| Crystal | Space group | System | Method | Remark | Softest optical mode frequency at q = 0 (negative if unstable) [1/cm] |
|---|---|---|---|---|---|
| Au5 Ta1 | Cmmm | - | PBEsol | - | 56.54 |
| PbSnHg2Se4 | R3m | - | PET-OMat-S (machine-learned potential) | - | -49.45 |
| In3AlO | Pm-3m | - | MACE-MPA-0 (machine-learned potential) | - | 48.49 |
| Ge3 N8 Si3 | C2 | - | PET-MAD-S 1.6+D3(BJ) (machine-learned potential) | - | 182.9 |
| MgAu2SiS4 | I-42m | - | PBEsol | - | -43.99 |
| CS2 (carbon disulphide) | Cmce | external pressure of 1 GPa | PET-OMAD-S+D3(BJ) (machine-learned potential) | doubtful: it relaxed to a cell whose proportions differ from the given one's by over 8% | 52.07 |
| Mg3BN3 | P4/mmm | +1.5% biaxial strain in the (100) plane | PBEsol | - | 143.7 |
| As3 In5 N2 | R3m | - | PET-OMat-S (machine-learned potential) | - | 29.66 |
| C14H14N4O4 | P-1 | external pressure of 1 GPa | PET-MAD-S 1.6+D3(BJ) (machine-learned potential) | - | 78.51 |
| Sn1 Zn3 | Pm-3m | - | LDA | - | 32.02 |
| Li6 Sr1 Zn4 | P-6m2 | - | MACE-MPA-0 (machine-learned potential) | - | -31.02 |
| Cr1 Cu3 | I4/mmm | - | SevenNet-l3i5 (machine-learned potential) | not the ground state | 108.2 |
| Al1 As2 Ga2 P1 | Imm2 | (010) plane strained biaxially by -3% | PBEsol | - | 69.44 |
| Al1 P1 S1 Si1 | P3m1 | - | rev-vdW-DF2 | - | 93.34 |
| LaCuP | P63/mmc | - | PET-OMAD-S (machine-learned potential) | - | 105.5 |
| Au1 Co2 Sn1 | P4/mmm | (100) plane strained biaxially by -2% | PBEsol | - | 90.23 |
| Ir3 Mo1 Ni2 | C2/m | - | MACE-MPA-0 (machine-learned potential) | - | 86.90 |
| Ag2 As2 Cs3 K1 | Pm | - | PBEsol | - | 41.90 |
| Cu2SiSeS2 | Cc | - | r²SCAN | - | 65.04 |
| Ba1 H6 Te1 | C2 | - | PBEsol | - | 63.96 |
| Mo2 Nb2 Ti3 | C2/m | - | PBEsol | - | 109.4 |
| In5 Ni1 Y3 | P-62m | - | r²SCAN | - | 80.08 |
| Ta2W2Co | I4/mmm | - | HSE06 | not the ground state | 102.8 |
| As1 Au1 Sb1 | P2_13 | - | PBEsol | - | 47.35 |